Simulation summary

Within r2SCAN+rVV10, V2Au3P3 [C2/m, no. 12] is found to have an E_form of -0.43 eV per atom.